At the r²SCAN+SOC level, WOBr4 [I4/m] shows a spin-orbit-induced spin splitting in the valence band of 0.00 meV, a valence-band spin-splitting coefficient α of 0.00 eV Å, a CB spin splitting of 0.00 meV and a spin-splitting coefficient αCB of 0.00 eV Å.
At the r2SCAN level, Y2NbIr4Ga3 [P-4m2] (remark: metallic, and in good metals electrons carry most of the heat) shows a ratio of bulk modulus to shear modulus of 4.78, a speed of longitudinal sound waves of 4.16 km s⁻¹, a transverse elastic wave velocity vt of 1.68 km s⁻¹, an average speed of sound of 1.91 km s⁻¹, a Debye temperature θD of 215 K and a lower limit of lattice thermal conductivity of 0.60 W/mK.
At the HSE06 level, ordered CdTe0.25Se0.75 [R3m] shows a calculated energy gap of 0.91 eV.
At the r2SCAN level, Tl2Cu2PuS4 [C2/m] shows a formation energy per atom of -0.92 eV/atom.